1. wurtzite GaN in P63mc, B on Ga's site next to a vacancy of Ga, charge -2, spin 1/2, about C1 symmetry, nucleus: Ga with 4 N at 1.93 to 2.00 Å, 2.0 Å from the atom with the most spin: DD-PBE0 on HSE06 geometries (remark: the sign means little, as η is near 1) quadrupole coupling eQVzz/h of ⁶⁹Ga -16.9 MHz